Computed values

tetragonal HfPd2Co (space group P4/mmm)
functional: PBEsol
length of lattice vector a: 3.833 Å
c-axis length: 3.923 Å
mass density: 12.97 g/cc
mean nearest-neighbor separation: 2.711 Å

ZrSnSi2O8 (space group I-4), -1.5% biaxial strain in the (001) plane
functional: LDA
conduction-band effective mass: 0.50 m_e